First-principles data

rev-vdW-DF2 gives N2O* → NO* + N* on Ir(111) already carrying 7.8 × 10¹⁴ CO/cm² (1.03 nm² cell) (remark: not checked against measurements; the layer rearranges into a higher form than its reference, and a lower one may exist) a reaction energy for separately adsorbed reactants and products of -0.95 eV.